Computed values

HfO2 (Pca21), F on O's site next to interstitial H, in its lowest form at each charge by DFT (r2SCAN) (remark: not checked against measurements) => (0/-2) transition level above the valence band 4.53 eV, dε(0/-2)/dP, referenced to the VBM 14 meV/GPa, pressure coefficient of the energy separation from the (0/-2) level up to the CBM -3 meV/GPa
Sn vacancy in freestanding monolayer SnO by dielectric-dependent range-separated hybrid r2SCAN (remark: such values missed their lab check) => (-1/-2) double acceptor level above the valence band 2.86 eV, (-1/-2) double acceptor level below the conduction band 2.76 eV, CTL (-1/-2) w.r.t. vacuum -4.19 eV
an extra Zn atom in densified amorphous SiO2, mean over cells' lowest sites by PBEsol on r2SCAN geometries (remark: not checked against measurements; the glass is a bond-switching model) => (+2/0) transition level above the valence band 2.41 eV
ferroelectric LiTaO3 (R3c), P on Li's site by hybrid DFT (HSE06) (remark: the host's gap is unsure) => (+4/+2) transition level above the valence band 3.62 eV, (+4/+2) transition level below the conduction band 1.87 eV